| Crystal | Case | Method | Remark | Classical electron-capture energy barrier from the crossing of the configuration-coordinate curves, initial charge +1 [eV] | Marcus barrier for electron capture in charge state +1 [eV] |
|---|---|---|---|---|---|
| monoclinic hafnium oxide | H interstitial complexed with O-site F, O site surrounded by 3 Hf atoms averaging 2.08 Å away, m_tot(q = +1) = 1 μB, m_tot(q = 0) = 0 μB, q = +1 not in its ground-state configuration | DD-r2SCAN | one charge is never the lowest (negative U); one vibration describes it poorly; such barriers missed their lab check, and real ones can be far lower | 0.38 | 0.41 |